DFT results

r2SCAN meta-GGA predicts that Ni2PrSb2 in P4/nmm has a ρλ product along the least favorable axis of 28.7 ×10⁻¹⁶ Ω m².

r2SCAN meta-GGA gives Ba2Ge4Mn5 in C2/m a ρλ product along the least favorable axis of 137 ×10⁻¹⁶ Ω m² and a degree of transport spin polarisation of 3 %.

r2SCAN meta-GGA gives CaAuZnAl2 in Imm2 a Ca 3d partial density of states at the Fermi level per eV per Ca atom of 0.40, an Au 5d partial density of states at the Fermi level per eV per Au atom of 0.077, a Zn 3d partial density of states at the Fermi level per eV per Zn atom of 0.013 and an Al 3p partial density of states at the Fermi level per eV per Al atom of 0.48.

r2SCAN meta-GGA predicts that IrTa7 in Pm-3 has a bulk modulus B0 of 229 GPa.